triclinic Ag3 Cs1 F6 in P1, V_Ag^× (site 2 of 3), simulation box of 30 atoms
functional: r²SCAN
mean outward shift of the defect site's first shell of neighbours: 0.292 Å
largest shift of a host atom: 0.703 Å

Sr2NiTaO6 in I4/m, neutral O vacancy (6-fold site), 40-atom cell
functional: r²SCAN
mean outward shift of the defect site's first shell of neighbours: 0.131 Å
largest shift of a host atom: 0.217 Å

ScAu4Zn3 in P4/mmm, neutral Sc-on-Au antisite, 32-atom cell
functional: r²SCAN
mean outward shift of the defect site's first shell of neighbours: -0.012 Å
largest shift of a host atom: 0.242 Å

cubic Ir1 Mn1 Sn1 Ti1 in F-43m, Ir_Sn^×, simulation box of 32 atoms
functional: r²SCAN
mean outward shift of the defect site's first shell of neighbours: -0.019 Å
largest shift of a host atom: 0.155 Å

rhombohedral Cd1 Pb2 Sn1 Te4 in R3m, Pb_Te^× (next to 3 Pb and 3 Sn), simulation box of 32 atoms
functional: r²SCAN
mean outward shift of the defect site's first shell of neighbours: -0.053 Å
largest shift of a host atom: 0.084 Å

cubic Co2 Mg1 Zr1 in Fm-3m, V_Mg^×, simulation box of 32 atoms
functional: PBEsol
mean outward shift of the defect site's first shell of neighbours: -0.014 Å
largest shift of a host atom: 0.054 Å

Mg4Rh2AuCu in R-3m, neutral Cu vacancy, 32-atom cell
functional: r²SCAN
mean outward shift of the defect site's first shell of neighbours: -0.071 Å
largest shift of a host atom: 0.092 Å

rhombohedral Al1 Ba2 O6 Ru1 in R-3m, Ru_Al^× (site 2 of 2), simulation box of 40 atoms
functional: r²SCAN
remark: not the ground state
mean outward shift of the defect site's first shell of neighbours: 0.095 Å
largest shift of a host atom: 0.104 Å

tetragonal Cu1 P1 Zr4 in P4/mcc, Zr_Cu^×, simulation box of 24 atoms
functional: r²SCAN
mean outward shift of the defect site's first shell of neighbours: 0.082 Å
largest shift of a host atom: 0.094 Å

hexagonal Co2 Sr1 Zn3 in P6/mmm, V_Sr^×, simulation box of 36 atoms
functional: r²SCAN
mean outward shift of the defect site's first shell of neighbours: -0.045 Å
largest shift of a host atom: 0.183 Å

rhombohedral Ni2 O6 Pb1 Pt1 in R3, V_Ni^× (site 2 of 2), simulation box of 40 atoms
functional: PBEsol
mean outward shift of the defect site's first shell of neighbours: 0.146 Å
largest shift of a host atom: 0.229 Å

orthorhombic Ag14 Pd1 Pt1 in Amm2, Pt_Ag^× (site 2 of 7), simulation box of 32 atoms
functional: r²SCAN
mean outward shift of the defect site's first shell of neighbours: -0.016 Å
largest shift of a host atom: 0.022 Å

hexagonal Mo2 S8 Ta1 Zr1 in P-6m2, Mo_S^× (site 2 of 4), simulation box of 36 atoms
functional: r2SCAN+rVV10
mean outward shift of the defect site's first shell of neighbours: -0.205 Å
largest shift of a host atom: 0.396 Å

La4Cu3Bi8 in P-4m2, neutral Cu vacancy (site 2 of 3), 30-atom cell
functional: r²SCAN
mean outward shift of the defect site's first shell of neighbours: -0.061 Å
largest shift of a host atom: 0.081 Å

rhombohedral Ag1 I6 Na2 Y1 in R3, V_I^× (4-fold site), simulation box of 30 atoms
functional: r²SCAN
mean outward shift of the defect site's first shell of neighbours: -1.502 Å
largest shift of a host atom: 2.048 Å

cubic F1 Na3 Po1 in Pm-3m, V_F^×, simulation box of 40 atoms
functional: r²SCAN
mean outward shift of the defect site's first shell of neighbours: 0.100 Å
largest shift of a host atom: 0.100 Å

GaAl3As4 in R3m, neutral Ga-on-Al antisite (site 1 of 3), under -2% of biaxial strain in the (0001) plane ({111} on the underlying cubic axes), 32-atom cell
functional: PBEsol
mean outward shift of the defect site's first shell of neighbours: -0.001 Å
largest shift of a host atom: 0.004 Å

CsY2F7 in Cmmm, neutral F vacancy (site 1 of 3), 40-atom cell
functional: HSE06
mean outward shift of the defect site's first shell of neighbours: 0.039 Å
largest shift of a host atom: 0.052 Å

tetragonal Al5 Ca2 Ga2 in P4/mmm, V_Al^× (12-fold site), simulation box of 36 atoms
functional: r²SCAN
mean outward shift of the defect site's first shell of neighbours: 0.000 Å
largest shift of a host atom: 0.148 Å

tetragonal Fe2 Pt9 Zn1 in P4/mmm, V_Pt^× (site 1 of 4), simulation box of 48 atoms
functional: r²SCAN
mean outward shift of the defect site's first shell of neighbours: -0.053 Å
largest shift of a host atom: 0.086 Å

tetragonal ordered Zr0.25Ti0.75Pd3 in P4/mmm, Zr_Pd^× (site 1 of 5), simulation box of 32 atoms
functional: r²SCAN
mean outward shift of the defect site's first shell of neighbours: 0.040 Å
largest shift of a host atom: 0.078 Å

tetragonal Ag4 Ca1 Y3 in P4/mmm, V_Y^× (site 3 of 3), simulation box of 32 atoms
functional: r²SCAN
mean outward shift of the defect site's first shell of neighbours: 0.131 Å
largest shift of a host atom: 0.134 Å

Hf3FeCo2 in P-3m1, neutral Fe vacancy, 36-atom cell
functional: r²SCAN
mean outward shift of the defect site's first shell of neighbours: -0.031 Å
largest shift of a host atom: 0.039 Å

tetragonal Al11 Ti5 in P4mm, V_Al^× (site 5 of 7), simulation box of 32 atoms
functional: r²SCAN
mean outward shift of the defect site's first shell of neighbours: -0.005 Å
largest shift of a host atom: 0.090 Å